Relaxed structures from a DFT study of the aqueous cleavage of the Si-Si bond of SiH(OH)2-SiH3 (a cluster model of silicon) by F⁻ with NH4⁺; 3 further explicit waters, its parts already together

They can include metastable forms and fragments. Learned potentials proposed many of the starting structures.

The reactants' complex (1 F, 16 H, 1 N, 5 O and 2 Si atoms, singlet), relaxed in B3LYP-D4 in a continuum of water:
25
pbc="F F F"
O -2.12 -0.82 0.071
Si -0.901 -1.913 -0.054
O 0.43 -1.48 0.835
Si -0.278 -2.251 -2.303
F -1.602 1.598 -0.478
N -0.189 2.251 1.655
O -0.013 -0.129 3.185
O 0.565 1.755 -1.887
O 2.118 0.227 -0.279
H -1.936 0.141 -0.182
H -1.415 -3.159 0.565
H 1.091 -0.855 0.411
H 0.013 -0.966 -2.992
H 0.931 -3.113 -2.406
H -1.382 -2.923 -3.045
H -0.786 2.015 0.809
H 0.747 2.532 1.345
H -0.107 1.415 2.279
H -0.61 3.027 2.176
H 0.768 -0.197 3.755
H 0.183 -0.705 2.407
H 0.428 1.288 -2.724
H -0.31 1.693 -1.408
H 1.591 0.787 -0.911
H 2.784 -0.217 -0.825

The products' complex (1 F, 16 H, 1 N, 5 O and 2 Si atoms, singlet), relaxed in B3LYP-D4 in a continuum of water:
25
pbc="F F F"
O -0.274 -1.142 1.36
Si -1.318 0.03 1.574
O -1.206 1.285 0.519
Si 1.574 2.907 1.505
F -2.845 -0.557 1.396
N 1.794 -0.77 -0.26
O -0.051 0.684 -1.879
O -1.43 -1.538 -2.553
O -0.899 -3.05 -0.36
H -0.705 -2.359 0.343
H -1.345 0.629 2.923
H 1.641 1.504 1.979
H 2.815 3.612 1.918
H 0.407 3.592 2.11
H 1.474 2.935 0.026
H 1.013 -0.941 0.465
H 1.384 -0.169 -1.001
H 2.596 -0.301 0.17
H 2.104 -1.656 -0.669
H -0.013 1.329 -2.601
H -0.8 1.123 -0.37
H -0.582 -0.086 -2.216
H -2.386 -1.385 -2.594
H -1.653 -3.557 -0.024
H -1.294 -2.12 -1.759

An intermediate (1 F, 16 H, 1 N, 5 O and 2 Si atoms, singlet), relaxed in B3LYP-D4 in a continuum of water:
25
pbc="F F F"
O -0.533 2.15 -1.452
Si 0.822 1.727 -0.404
O -0.184 1.597 0.969
Si 1.411 -0.134 -1.729
F 2.227 1.166 0.669
N -2.029 -0.509 0.711
O -0.195 -2.563 1.379
O -2.371 0.244 -2.015
O 1.973 -1.056 2.169
H -0.999 2.965 -1.204
H 1.529 3.029 -0.535
H 0.309 1.414 1.783
H 1.294 -1.408 -0.964
H 0.616 -0.315 -2.978
H 2.839 -0.034 -2.151
H -2.256 -0.456 -0.304
H -1.463 0.338 0.938
H -1.445 -1.349 0.927
H -2.89 -0.527 1.265
H -0.448 -3.088 2.153
H 0.597 -2.044 1.667
H -1.696 0.963 -1.875
H -2.015 -0.3 -2.733
H 2.803 -1.552 2.104
H 2.108 -0.257 1.606

An intermediate (1 F, 16 H, 1 N, 5 O and 2 Si atoms, singlet), relaxed in B3LYP-D4 in a continuum of water:
25
pbc="F F F"
O 1.748 0.054 -0.192
Si 2.01 -0.242 1.39
O 0.751 0.094 2.35
Si 0.872 3.143 -0.828
F 2.321 -1.834 1.421
N -0.091 -1.633 -1.606
O -1.553 0.749 -1.025
O -1.682 -0.451 1.409
O -1.003 -3.027 0.683
H 1.349 0.955 -0.449
H 3.198 0.42 1.94
H -0.181 -0.093 2.041
H 1.762 3.696 -1.93
H 1.552 3.806 0.361
H -0.29 4.113 -0.979
H 0.063 -2.111 -2.499
H 0.78 -1.183 -1.269
H -0.792 -0.877 -1.702
H -1.359 -2.181 1.04
H -2.289 1.271 -1.38
H -0.781 1.376 -0.977
H -1.748 0.033 0.546
H -2.441 -0.169 1.942
H -1.773 -3.607 0.584
H -0.423 -2.301 -0.873
